Simulation summary

With DFT (LDA), we obtain for Ge3Mg6Si (space group Amm2, orthorhombic) (remark: doubtful: it includes the strain energy of another functional's geometry) an energy of mixing from Mg3Si2 and Mg3Ge2 in the P4/mbm structure of 2.259 meV/atom.